formula	space group	theory	shear modulus [GPa]	Young's modulus [GPa]	Poisson ratio	density [g/cm³]	hydrostatic bulk modulus [GPa]	universal anisotropy index
hexagonal Mg₂IrIn	No. 194	DFT (r2SCAN)	29.8	81.0	0.36	7.70	94.3	1.2
tetragonal Ni₆IrZn	No. 123	DFT (r2SCAN)	100	259	0.30	11.2	213	0.88
tetragonal TbRhSi₃	No. 107	DFT (r2SCAN)	60.8	158	0.30	6.82	131	0.05
cubic BaSrMgIn	No. 216	DFT (r2SCAN)	14.2	35.4	0.25	4.06	23.2	2.6
tetragonal Sr₂CaInN	No. 123	r2SCAN+rVV10	32.0	77.9	0.22	4.19	45.4	0.16
orthorhombic GaAlSe₃	No. 36	r2SCAN+rVV10	21.2	53.8	0.27	4.84	32.0	5.4
orthorhombic RbTaV₂O₈	No. 62	DFT (r2SCAN)	17.3	43.5	0.26	4.35	25.7	2.4
orthorhombic Sc₂Ni₃Pt₃	No. 47	DFT (r2SCAN)	94.2	242	0.29	12.4	188	0.31